Computed values

Formula & Space group & Case & Functional & Result \\
\hline
tetradymite Bi2Te2S & - & - & r2SCAN+D4 & modulus of rigidity (G) 17 GPa; E-modulus 42 GPa \\
HfCrAl & Amm2 & - & DFT-r2SCAN & modulus of rigidity (G) 82 GPa; E-modulus 198 GPa \\
Ca2Rh3Sb & No. 166 & - & r2SCAN, with independent particles & extinction coefficient κ of the film at a wavelength of 193 nm 1.63; refractive index n of the film at 193 nm 1.42; thickness giving an optical density (OD) of 3 at a wavelength of 193 nm 67 nm \\
NbV2O6 & P1 & - & r2SCAN+U & largest atom-resolved magnetic moment 1.45 μB; magnetisation μ0M 0.00 T; magnetic energy difference ΔE = E_other − EFM (lowest-energy other order) -4 meV per magnetic atom \\
Cd2ZnSe3 & No. 9 & - & r2SCAN+rVV10 & V/N 26 Å³/atom \\
Sc5Hf3N8 & No. 166 & - & a learned potential, harmonic, on a structure that the potential relaxed and DFT didn't & lowest Γ-point optical phonon frequency from a machine-learned potential (negative if imaginary) 137 cm⁻¹; highest Γ-point phonon frequency without LO-TO splitting (machine-learning potential) 619 cm⁻¹; lowest cell-doubling zone-boundary phonon frequency (MLIP, imaginary modes shown as negative) 102 cm⁻¹; wavenumber of the largest imaginary mode from a machine-learned force field (written as negative, 0 if absent) 0 cm⁻¹; upper limit of the phonon spectrum predicted by an ML potential 619 cm⁻¹; MLIP-predicted mean phonon wavenumber 376 cm⁻¹ \\
Mg3Nb6O11 & No. 164 & - & r2SCAN+U & ΔEf -2.8 eV per atom \\
ZnZrN2 & No. 33 & (100)-oriented surface & DFT-r2SCAN & surface energy per unit area 1.6 J/m^2 \\
Ta6O & No. 12 & (131)-oriented surface & DFT-r2SCAN & work function 4.4 eV \\
Sr4AuZn3 & P4/mmm & - & DFT-r2SCAN & volumetric mass density 5.36 g/cm³; formation energy with respect to competing phases 55 meV/atom; atomization energy per atom 2.19 eV per atom; density of states at the Fermi level 0.68 per eV per atom \\
CaScAlSiO6 & No. 14 & - & DFT-HSE06 & κL along a at room temperature (HSE06, BTE) 6.19 W m⁻¹ K⁻¹; κL along b at room temperature (BTE, HSE06) 4.32 W m⁻¹ K⁻¹; BTE-predicted c-direction phonon thermal conductivity κph at room temperature in HSE06 4.78 W m⁻¹ K⁻¹; HSE06 BTE mean free path Λ50 at 50% thermal conductivity accumulation at room temperature 23.9 nm; Tr(κL)/3 of the isotope-pure crystal at room temperature from the phonon Boltzmann equation with HSE06 4.95 W m⁻¹ K⁻¹; four-phonon scattering rate normalized to the total rate for heat-carrying phonons at room temperature (BTE at the HSE06 level) 10.0 % \\
P4Se3 & No. 62 & - & HSE06+D3 & total magnetic moment per atom 0.0 μB per atom \\
AlS & No. 160 & - & HSE06+D3 & computed band gap 2.1 eV \\
Sr3Ge2Sb4 & No. 14 & - & DFT-r2SCAN & ε_elec from r2SCAN 11.86 \\
Zn3CoFe8O16 & No. 8 & gap: own, wavelength: 589, thickness: 50 & r2SCAN+U & computed offset of the absorption edge above Eg 0.61 eV; computed Kane energy at the minimum direct band gap 0.00 eV; refractive index n (λ = 589 nm) 2.57; birefringence (λ = 589 nm) 0.076 \\
HgIn4P4S & R3m & - & r2SCAN+rVV10 & ΔEf -0.3 eV per atom \\